DFT results

Crystal; System; Theory; Remark; Result
adsorbed CoCl₂ on Co/Si-terminated CoSi₂(110); -; RPBE//rev-vdW-DF2; the same calculation in rev-vdW-DF2 missed its lab check; "adsorption energy E_ads (negative = bound) -2.27 eV; ΔE_f (vs. Co(s), HCl(g), H₂(g)) -1.35 eV"
RuO₄/Ge(100) adsorption system, bare p(2×2) substrate with buckled dimers; molecular adsorption, coverage 0.78 nm⁻²; HSE06-D3//r2SCAN+rVV10; the same calculation in r2SCAN+rVV10 missed its lab check; adsorption energy (negative if bound) -4.29 eV
HfCp2Me2 adsorbed on bare W(110); molecular adsorption, coverage 0.88 nm⁻²; r2SCAN+rVV10; "this method missed its lab check; partly dissociated, with a bond stretched by over 18%; at best metastable, as a reacted form is lower in r2SCAN+rVV10"; adsorption energy (negative if bound) -2.72 eV
CoCp(CO)2 adsorbed on TiN(111), with a full layer of NH in the places of the next N; coverage 1.08 per nm², intact; rev-vdW-DF2; "not checked against measurements; an idealized termination"; adsorption energy (negative if bound) -0.54 eV
cyclopentadiene adsorbed on Rh(211); -; r2SCAN+rVV10//rev-vdW-DF2; "the same calculation in rev-vdW-DF2 missed its lab check; the slab's lower magnetic state isn't used"; "adsorption energy E_ads (negative = bound) -3.13 eV; formation energy w.r.t. CH₄(g) + H₂(g) 3.63 eV"
RuO₄ on fluorinated α-Al₂O₃(0001) with 15.3 bridging F/nm²; molecular adsorption, coverage 0.73 nm⁻²; HSE06-D3//r2SCAN+rVV10; not checked against measurements; adsorption energy (negative if bound) -0.39 eV
CH3C(CH3)C(CH3)CH3 adsorbed on Al-terminated RuAl(100); -; rev-vdW-DF2; this method missed its lab check; "adsorption energy E_ads (negative = bound) -0.64 eV; formation energy w.r.t. CH₄(g) + H₂(g) 3.84 eV"
F₂/α-cristobalite SiO₂(101), single-silanol density 4.9 nm⁻²; molecular adsorption, coverage 0.61 nm⁻²; rev-vdW-DF2//r2SCAN+rVV10; "the same calculation in r2SCAN+rVV10 missed its lab check; at best metastable, as a reacted form is lower in r2SCAN+rVV10"; adsorption energy (negative if bound) -0.15 eV
adsorbed SiCl₃I on Ni/Si-terminated NiSi(111); -; rev-vdW-DF2; this method missed its lab check; "adsorption energy E_ads (negative = bound) -0.57 eV; reaction energy of formation from gaseous HCl, SiH₄, HI and H₂ -3.57 eV"
CH₂ adsorbed on the amorphous HfO₂ surface carrying 6.7 OH per square nanometre; molecular adsorption, coverage 0.84 nm⁻²; HSE06-D3//r2SCAN+rVV10; "not checked against measurements; one small patch, and a learned potential made the glass; at best metastable, as a reacted form is lower in r2SCAN+rVV10; a bond of the surface opens"; adsorption energy (negative if bound) -2.64 eV
CF₃ on clean anatase TiO₂(101); molecular adsorption, coverage 0.86 nm⁻²; r2SCAN+rVV10; "not checked against measurements; a self-trapped state could be lower; the gap nearly closes, so it's sensitive to the cell and method"; adsorption energy (negative if bound) -2.07 eV
SiF₂ adsorbed on Cl-terminated Si(100)-(2×1) with one Cl per dimer atom; molecular adsorption, coverage 0.85 nm⁻²; rev-vdW-DF2//r2SCAN+rVV10; "not checked against measurements; at best metastable, as a reacted form is lower in r2SCAN+rVV10"; adsorption energy (negative if bound) -0.16 eV
adsorbed CH₃ on Mo(110) with preadsorbed F at 10.7 atoms/nm²; surface cell area 1.12 nm²; RPBE//rev-vdW-DF2; "the same calculation in rev-vdW-DF2 missed its lab check on clean surfaces; the layer has a lower arrangement that the search missed"; "adsorption energy E_ads (negative = bound) -1.63 eV; coverage-induced change in adsorption energy from the clean surface (positive if weaker) 0.41 eV"
H2O adsorbed on hydroxylated monoclinic ZrO2(001), with 7.5 bridging OH per nm²; coverage 0.93 per nm², intact; RPBE-D3//r2SCAN+rVV10; not checked against measurements; adsorption energy (negative if bound) -0.69 eV
HN(CH3)2 adsorbed on Si-terminated ZrSi2(021) (axes c < a < b); -; optB88-vdW//rev-vdW-DF2; the same calculation in rev-vdW-DF2 missed its lab check; "adsorption energy E_ads (negative = bound) -1.05 eV; formation energy taking CH₄(g), NH₃(g) and H₂(g) as reference states 0.83 eV"
MeSH adsorbed on a free monolayer of MoS2; molecular adsorption, coverage 0.72 nm⁻²; r2SCAN+rVV10; not checked against measurements; adsorption energy (negative if bound) -0.27 eV
Si₂H₆ on the Si/Ti-terminated C54 TiSi₂(131) surface (a < b < c setting); -; RPBE//rev-vdW-DF2; the same calculation in rev-vdW-DF2 missed its lab check; "adsorption energy E_ads (negative = bound) -0.67 eV; formation energy w.r.t. SiH₄(g) + H₂(g) -0.55 eV"
Hf(NMe2)4 adsorbed on Si0.5Ge0.5(100)-(2×1), with one Cl on each dimer atom; molecular adsorption, coverage 0.82 nm⁻²; ωB97M-V//r2SCAN+rVV10; "not checked against measurements; one random arrangement of the alloy; at best metastable, as a reacted form is lower in r2SCAN+rVV10"; adsorption energy (negative if bound) -0.95 eV
hexafluoroacetylacetone (enol) adsorbed on bare Cu(111); molecular adsorption, coverage 1.14 nm⁻²; vdW-DF2; the same calculation in r2SCAN+rVV10 missed its lab check; adsorption energy (negative if bound) 0.28 eV
SiMe3(NHSiMe3) adsorbed on a free monolayer of h-BN; molecular adsorption, coverage 0.74 nm⁻²; HSE06-D3//r2SCAN+rVV10; not checked against measurements; adsorption energy (negative if bound) -0.58 eV
hexafluorobutadiene adsorbed on hydroxylated hexagonal La2O3(0001), with 10.0 OH per nm²; molecular adsorption, coverage 0.83 nm⁻²; HSE06-D3//r2SCAN+rVV10; "not checked against measurements; one of several forms of this termination; the surface is metastable, as it has a lower form; a bond of the surface opens"; adsorption energy (negative if bound) -1.66 eV
atomic iodine adsorbed on ruthenium (0001) with iodine preadsorbed at 5.9 atoms/nm²; surface cell area 1.02 nm²; r2SCAN+rVV10//rev-vdW-DF2; the same calculation in rev-vdW-DF2 missed its lab check on clean surfaces; "adsorption energy E_ads (negative = bound) -2.74 eV; coverage-induced change in adsorption energy from the clean surface (positive if weaker) 1.16 eV"
EtCOOH adsorbed on diamond(100)-(2×1), with one H on each dimer atom; molecular adsorption, coverage 0.99 nm⁻²; RPBE-D3//r2SCAN+rVV10; not checked against measurements; adsorption energy (negative if bound) -0.34 eV
CH3NH2 adsorbed on Al-terminated Al3Ta(110); -; optB88-vdW//rev-vdW-DF2; the same calculation in rev-vdW-DF2 missed its lab check; "adsorption energy E_ads (negative = bound) -1.10 eV; formation energy taking CH₄(g), NH₃(g) and H₂(g) as reference states -0.08 eV"
SiCl₃OH adsorbed on the (110) facet of Mo₅Si₃ with Si as the terminating layer; -; r2SCAN+rVV10//rev-vdW-DF2; the same calculation in rev-vdW-DF2 missed its lab check; "adsorption energy E_ads (negative = bound) -0.50 eV; reaction energy of formation from gaseous H₂O, SiH₄, HCl and H₂ -3.99 eV"
SiCl₃I adsorbed on the (110) facet of Mo₃Si with Si as the terminating layer; -; r2SCAN+rVV10//rev-vdW-DF2; "the same calculation in rev-vdW-DF2 missed its lab check; an adsorbed state has a lower form, perhaps behind a barrier"; "adsorption energy E_ads (negative = bound) -0.74 eV; reaction energy of formation from gaseous HCl, SiH₄, HI and H₂ -3.88 eV"
AlH₂(Me-amd)* on Al–Rh-terminated RhAl(110); Me-amd: N,N'-dimethylacetamidinate; optB88-vdW//rev-vdW-DF2; the same calculation in rev-vdW-DF2 missed its lab check; "adsorption energy E_ads (negative = bound) -3.26 eV; reaction energy to form it from solid aluminum and gaseous CH₄, NH₃ and H₂ 0.58 eV"
adsorbed TiF₄ on Si/Ti-terminated Ti₅Si₃(0001); -; rev-vdW-DF2; "this method missed its lab check; the program warned about an electronic state"; "adsorption energy E_ads (negative = bound) -2.43 eV; ΔE_f (vs. Ti(s), HF(g), H₂(g)) -8.13 eV"
Ru(CO)₄ on Ru/Si-terminated RuSi(110) (CsCl prototype); -; rev-vdW-DF2; this method missed its lab check; "adsorption energy E_ads (negative = bound) -3.34 eV; reaction energy to form it from solid ruthenium and gaseous CH₄, H₂O and H₂ 5.69 eV"
SiH₂Br₂ adsorbed on the (101̄2) facet of TaSi₂ with Si as the terminating layer; -; r2SCAN+rVV10//rev-vdW-DF2; "the same calculation in rev-vdW-DF2 missed its lab check; some starts fell apart, so it may be short-lived"; "adsorption energy E_ads (negative = bound) -1.00 eV; formation energy taking HBr(g), SiH₄(g) and H₂(g) as reference states -2.60 eV"
adsorbed C₂H₄ on Al/Co-terminated CoAl(110); -; RPBE//rev-vdW-DF2; the same calculation in rev-vdW-DF2 missed its lab check; "adsorption energy E_ads (negative = bound) -0.61 eV; formation energy w.r.t. CH₄(g) + H₂(g) 1.81 eV"
Al(CH₃CH(CH₃)O)(CH₃)₂ on the Al-terminated γ-TiAl(110) surface; -; optB88-vdW//rev-vdW-DF2; the same calculation in rev-vdW-DF2 missed its lab check; "adsorption energy E_ads (negative = bound) -1.95 eV; reaction energy to form it from solid aluminum and gaseous CH₄, H₂O and H₂ 0.40 eV"